Simulation summary

Crystal	Symmetry	Method	Result
Zn2GeS4	I-42m, #121	DFT (r2SCAN)	density 3.70 g/cm³; energy above competing phases 7 meV/atom; cohesive energy 3.39 eV/atom
Be2In2O5	P-1, #2	DFT (r2SCAN)	density 5.25 g/cm³; cohesive energy 5.18 eV/atom
BaMg16Zn15Te32	I-42m, #121	HSEsol	density 4.65 g/cm³; energy above competing phases 42 meV/atom
Mo6GaSi11	P21/m	DFT (r2SCAN)	density 6.20 g/cm³; energy above competing phases 23 meV/atom; cohesive energy 5.30 eV/atom; states at Fermi level 0.17 per eV per atom